DFT results

Ga$_{31}$SbO$_{48}$ (101) surface [P1] by DFT (r2SCAN) -> E$_{surf}$ 1.07 J/m²
V$_{5}$C$_{2}$ [P-1] by OFR2 -> ρ$_{calc}$ 5.90 g/cm³, density of states at the Fermi level 0.60 per eV per atom
β-lead(II) oxide, Tl on the Pb site by the study of a defect (r2SCAN+rVV10, against HSE06's band edges, with one trapped carrier's self-interaction removed) -> defect formation energy at mid-gap under the most favorable growth conditions 0.25 eV
Zr$_{3}$TaN$_{4}$ (01-18) surface [R-3m] by DFT (r2SCAN) (remark: on (01−18), with the saddle 0.09 eV below the gas) -> r²SCAN barrier height E$_{b}$ for dissociative chemisorption of gaseous NH$_{3}$ 0.00 eV
fergusonite lutetium niobate [C2/c], Pb on the Lu site by r2SCAN, against HSE06's band edges -> donor CTL below the CB minimum 2.92 eV, acceptor level above the VBM 2.31 eV, energy separation between the deepest defect level and the nearest band edge 2.31 eV, defect luminescence band maximum 2.10 eV, classical capture barrier 1.52 eV
Hf$_{3}$CSb (130) surface [Cmcm] by DFT (r2SCAN) -> E$_{surf}$ 1.42 J/m²
ordered Mg$_{0.25}$Cd$_{0.75}$S [Pmn2$_{1}$] by hybrid DFT (HSE06) -> calculated VBM–CBM gap 2.75 eV
Ba$_{2}$Mg(AsO$_{4}$)$_{2}$ [P2$_{1}$/c], Ag interstitial by SCAN -> change in total magnetization of the cell upon insertion of one Ag atom 1 Bohr magnetons